Simulation summary

Calculations on a substitutional Te impurity at the I site in silver copper iodide AgCuI2 (space group I-42d) with r2SCAN, against HSE06's band edges yield a defect's deepest level, from the nearer band edge of 0.33 eV and a dopant acceptor level above the valence-band top of 0.33 eV.

Calculations on Mg24Zn4CrV3O32 (space group I4/mmm) with r2SCANh (remark: the magnetic order is undecided) yield a net moment of 0.02 μB/atom.

Calculations on the (10-17) face of Ga15Al16Ge2As31 (space group R3m) with DFT (r2SCAN) yield a surface energy of 1.05 J/m2.

With DFT (r2SCAN), we obtain for the aluminum tungsten oxide Al2WO6 (space group P-31m) an electronic permittivity by r2SCAN of 4.84.